DFT-PBE gives ScIn2GaO6 (R3) a bulk modulus K of 164 GPa.
MACE-MPA-0 (machine-learned potential) gives ZrZn2Al (P4/mmm) a bulk modulus K of 120 GPa.
DFT-PBE predicts that cubic perovskite GeTiO3 has a bulk modulus K of 180 GPa.
MACE-MPA-0 (machine-learned potential) gives Hf2ZrSn3N8 (P1) a bulk modulus K of 75 GPa.